Task: estimate the RPBE//rev-vdW-DF2 result for AlCl adsorbed on (110)-oriented, Al/Rh-terminated RhAl after prior adsorption of 7.9 P atoms per nm² (1.01 nm² cell) (remark: the same calculation in rev-vdW-DF2 missed its lab check on clean surfaces; the surface itself rearranges; the layer rearranges into a lower form than its reference; the search may have missed a lower arrangement of the layer).
Answer: chemisorption or physisorption energy (negative if bound) -1.59 eV and adsorption energy difference from the bare surface (positive if weaker) 1.08 eV

Q: What does r²SCAN give for interstitial Mn at the perfect 60° dislocation in Si (Fd-3m, no. 227) (Burgers vector 1/2⟨110⟩, line along ⟨110⟩, glide plane (111), core structure: glide set, with a 5/7 ring and its core atoms paired along the line, one defect per 15.4 Å of line) (remark: this method missed its lab check)?
A: The E_b to the dislocation (E_b > 0 attractive), E_F − E_VBM = 0.21 eV is 0.59 eV and the E_b to the dislocation (E_b > 0 attractive), E_F − E_VBM = 0.34 eV is 0.59 eV.

Q: What does HSE06 on r²SCAN geometries give for a Ga atom (bonded to 4 O; 3.40 Å from the defect) at an O vacancy holding one H (charge -1; as H on metal; the missing O was bonded to 3 Ga; nearest metals Ga at 2.0 Å, Ga at 2.0 Å, Ga at 2.6 Å, Ga at 2.7 Å and Ga at 3.0 Å) in amorphous Ga2O3 (remark: such values missed their lab check; a learned potential made the glass; metals trap two of the electrons)?
A: The ⁷¹Ga quadrupolar coupling constant C_Q is 12.3 MHz.

Task: estimate the PBEsol result for the band of the symmetric C-H stretch of CH3 bonded to Si (3 modes per cell) at the reacting site after the step SiMe3(NMe2) → SiMe3* + NMe2* on clean Cu(110) (1.1 nm² cell) (remark: the product may have lower forms).
Answer: mean internuclear distance r of the bonds taking part in the stretch 1.107 Å

Task: estimate the ωB97M-V/C-PCM//B3LYP-D4 result for aqueous-phase rupture of the Si–Ge linkage in Si(OH)3-GeH3, a cluster mimicking SiGe, by OH⁻ in the presence of N(CH3)4⁺ (3 further explicit waters, etchant at 1 mol/L, its parts already together, associative path) (remark: this method missed its lab check).
Answer: relative Gibbs energy of the post-reaction complex (25 °C, separated reactants as zero) -109.0 kJ mol⁻¹

Q: What does HSE06 give for an adatom of Ti on free-standing monolayer MoS2 (2H) under 2% biaxial compression (remark: the same atoms are lower as another defect; such sites, shapes and spins missed their lab check)?
A: The total magnetic moment (spin only) in charge state +2 is 2 μ_B, the shortest Ti–S interatomic distance at charge +2 is 2.42 Å, the vertical distance of Ti above the outermost atomic plane, charge +2 is 1.58 Å, the Ti Bader charge, charge state +2 is 1.44 e, the total magnetic moment (spin only) in charge state +1 is 3 μ_B and the shortest Ti–S interatomic distance at charge +1 is 2.40 Å.

Task: estimate the HSE06 on r²SCAN geometries result for Cr on Ga's site at the As core of the Lomer edge dislocation in GaAs (F-43m, no. 216) (Burgers vector 1/2⟨110⟩, line along ⟨110⟩, glide plane (001), core structure: 5/7 ring, one defect per 16.0 Å of line) (remark: the same calculation in r2SCAN missed its lab check in Si; may be much too strong, as the cell's other dislocations add to the shear; includes the potential of a charged line, which depends on the cell; the crystal between the cell's cores is strongly sheared).
Answer: E_b to the dislocation (E_b > 0 attractive), E_F − E_VBM = 0.28 eV 0.92 eV and E_b to the dislocation (E_b > 0 attractive), E_F − E_VBM = 0.69 eV 1.26 eV

Task: estimate the optB88-vdW//rev-vdW-DF2 result for SiH2I2* dissociation into SiHI2* and H* on Si-terminated Mo3Si(110) with 17.0 preadsorbed O atoms per nm² (1.35 nm² cell) (remark: the same calculation in rev-vdW-DF2 missed its lab check on clean surfaces' barriers; the layer has a lower arrangement that the search missed; the barrier may be too high, as the path starts above the reactants' lowest state; the saddle has no imaginary mode on a rigid slab; the surface itself rearranges; counts from the reactant's rearranged layer; the top may be too high, as its layer is in a higher form than the reactant's; the search may have missed a lower arrangement of the layer; may include a further rebuilding of the surface; any barrier to entering the layer is left out; the saddle is mainly another motion than the bond's breaking).
Answer: E_a,app (from the gas-phase reactant) -0.10 eV

Task: estimate the r²SCAN result for Mn on Ga's site next to O on N's site in wurtzite GaN (P63mc) (in its lowest form at each charge) (remark: the pair may not be bound; not checked against measurements).
Answer: P_min (q = +2, E_F at VBM), lowest principal value of the elastic dipole tensor P_ij (P > 0 for expansion) -4.5 eV, P_2 (principal elastic dipole components ordered P_1 ≤ P_2 ≤ P_3, positive = expansive), q = +2, E_F = E_VBM 2.8 eV and highest elastic dipole principal value for the defect with charge +2, Fermi level at the top of the valence band (expansion positive) 8.6 eV

Q: What does r²SCAN+rVV10 give for the bilayer with PtSe2 below and PtSSe above, AbC BaC stacking, PtSSe layered Se-Pt-S from the bottom (sites lettered from the bottom, anions in capitals, strained to a common lattice) (remark: not checked against measurements)?
A: The calculated E_g is 1.05 eV.

Q: What does r²SCAN+rVV10 give for the band of the symmetric C-H stretch of CH3 bonded to three Ru (one mode per cell) at the reacting site before the step Me* → CH2* + H* (earlier: Me is adsorbed alone) on clean Ru(0001) (1.0 nm² cell) (remark: not checked against measurements)?
A: The infrared intensity I_⊥ (per cell, field perpendicular to the surface plane) is 0.1 km/mol.

Task: estimate the ωB97X-D3(BJ) result for the reactant complex of the gas-phase abstraction Rh(EtCp)(CO)2 + O → Rh(cyclo[C(CHCH3)CHCHCHCH])(CO)2 + OH (triplet).
Answer: entropy relative to the separated reactants at 298 K and 1 bar -117.7 J/(mol K), r_Rh–O (extra reactant–reactant bond) 2.28 Å, Rh-O Mayer bond order (extra bond between the reactants) 0.61, net Hirshfeld charge on the first reactant moiety 0.32 e and excess of spin-up over spin-down electrons on the first reactant's atoms 0.64

Q: What does r²SCAN on PBEsol geometries give for Mg on Ta's site at the 1/2⟨111⟩ 71° mixed dislocation in Ta (Im-3m) (Burgers vector 1/2⟨111⟩, line along ⟨111⟩, glide plane (110), one defect per 8.5 Å of line) (remark: this method missed its lab check)?
A: The dislocation binding energy E_b (E_b > 0 means attraction) is 0.24 eV.

Q: What does r²SCAN give for an extra Co atom in amorphous Al2SiO5 (Fermi level at mid-gap) (remark: not checked against measurements; a learned potential made the glass)?
A: The most stable charge state is 2 e.

Task: estimate the r²SCAN+rVV10//rev-vdW-DF2 result for RhH(CO)4* dissociation to RhH(CO)3* + CO* on CO-precovered Rh(111) (7.9 CO nm⁻²) (1.01 nm² cell) (remark: the same calculation in rev-vdW-DF2 missed its lab check on clean surfaces' barriers; a bond is so stretched that an adsorbate may be little more than its pieces; a ligand is bound by another atom than usual; a pose with a barely broken bond is lower; an adsorbed state may be short-lived; the saddle has no imaginary mode on a rigid slab; the slab's lower magnetic state isn't used).
Answer: transition-state energy relative to the adsorbed reactant 0.04 eV

Task: estimate the DD-RSH-CAM result for Mn on Te's site in α-TeO2 (P41212) (remark: less sure for a partly filled d or f shell; a charge may not be stable; the host's gap may be too wide; this method missed its lab check).
Answer: ε(0/-) − E_v 0.57 eV and E_c − ε(0/-) 4.40 eV